First-principles data

- ScRuGa2 [P21/m, No. 11]: r²SCAN elastic tensor component C11 224 GPa, elastic tensor component C12 105 GPa, elastic tensor component C13 85.3 GPa, elastic tensor component C22 158 GPa, elastic tensor component C23 96.6 GPa, elastic tensor component C33 193 GPa